First-principles data

RbScCr2O8 (C2/m), neutral H interstitial, 48-atom cell, from the pure elements by r2SCAN meta-GGA (remark: doubtful) -> formation energy -0.25 eV
monoclinic Ti5Se8 (C2/m), neutral point defect B_{i}, 26-atom cell, Se-rich by MACE-MPA-0 (machine-learned potential) -> formation energy 2.18 eV
Pb7S2Se2Te3 (C2/m), neutral Te vacancy (site 2 of 2), 42-atom cell, from the pure elements by r2SCAN+SOC (remark: doubtful: it includes the strain energy of another functional's geometry) -> formation energy 2.07 eV
La2Cu2P3 (P-1), neutral Cu vacancy (5-fold site), 28-atom cell, from the pure elements by HSE06 hybrid DFT (remark: doubtful: it includes the strain energy of another functional's geometry) -> formation energy 1.62 eV
monoclinic Al3In2P5 (Cm), neutral point defect In_{P} (site 5 of 5), 30-atom cell, from the pure elements by PET-OMat-S+D3(BJ) (machine-learned potential) -> formation energy 3.78 eV
trigonal Al4GaIn3N8 (P3m1), neutral point defect Ga_{i}, 48-atom cell, from the pure elements by SevenNet-l3i5+D3(BJ) (machine-learned potential) -> formation energy 3.79 eV
tetragonal AlGaCu (P4/nmm), neutral point defect V_{Ga}, 24-atom cell, from the pure elements by PET-MAD-S 1.6 (machine-learned potential) -> formation energy 1.67 eV
Hf2TiZrO8 (I-4), neutral Zr-on-Hf antisite (8-fold site), 48-atom cell, from the pure elements by AM05 (remark: doubtful: it includes the strain energy of another functional's geometry) -> formation energy 0.28 eV
LuH2Br, neutral point defect V_{Br} in a sheet, 32-atom cell, from the pure elements by r2SCAN+rVV10 -> formation energy 4.05 eV
NaMnO4 (P21/c), neutral Na vacancy, 24-atom cell, from the pure elements by r2SCAN meta-GGA -> formation energy 5.87 eV
tetragonal PdKCsH4 (I-4m2), neutral point defect H_{i}, 56-atom cell, from the pure elements by r2SCAN meta-GGA -> formation energy 0.78 eV
tetragonal LiNaPo (P4/nmm), neutral point defect Na_{Li}, 24-atom cell, from the pure elements by r2SCAN meta-GGA -> formation energy 0.41 eV